Formula  Space group  Case  Theory  Remark  Top optical phonon [cm⁻¹]
B2 TiRu  Pm-3m  under +2.25% shear between [001] and [110]  PET-OMAD-S (machine-learned potential)  without LO-TO splitting  221
TaNb2Cr2Mo  Cmmm  +2.4% biaxial strain in the (010) plane, other dimensions held  CHGNet 0.3.0 (machine-learned potential)  without LO-TO splitting  229
ordered Sn0.5Ge0.5O2  Pmmm  ε = +4.5% along [100], all other strain components zero  hybrid DFT (HSE06)  without LO-TO splitting  824
KYSSe  R3m  -  PET-OMat-S (machine-learned potential)  without LO-TO splitting  250
NbCo5  P-62m  -  DFT (PBEsol)  without LO-TO splitting  286
TaZr2S6  P-3m1  -  r2SCAN+D3(BJ)  without LO-TO splitting  372
CsSnFBr2  P2_1/m  -  MACE-MPA-0 (machine-learned potential)  without LO-TO splitting  412
LaAgOSe  P4/nmm  -  DFT (PBEsol)  without LO-TO splitting  427
ordered In0.75Ga0.25As  P-4m2  constrained to the In3GaSb4 lattice  DFT (PBEsol)  without LO-TO splitting  189
MgZn2S3  P3m1  constrained to the MgCd2S3 lattice  DFT (r2SCAN)  without LO-TO splitting  328
MnPbSeTe  Pmn21  -  rVV10  not the ground state; without LO-TO splitting  204
InGa2AsSb2  P3m1  -4.5% (10-10) biaxial strain, out-of-plane dimension fixed  DFT (PBEsol)  without LO-TO splitting  243